Calculated properties

With DFT (LDA), we obtain for Ba2Fe2Rh2SbAs3 (C2) a theoretical energy band gap of 0.0 eV.

With DFT (r2SCAN), we obtain for Mg5ZnO6 (P4/mmm) (+3% biaxial strain in the (001) plane) a theoretical energy band gap of 3.6 eV.

Experimentally, MgAlB4 (phase not stated) has a band gap of 0 eV (a metal, no gap). Calculations on MgAlB4 (P6/mmm) (1 + 1 superlattice) with HISS yield a theoretical energy band gap of 0.0 eV.

Calculations on LuGe2TaO8 (I-4) with B3LYP yield a theoretical energy band gap of 5.4 eV.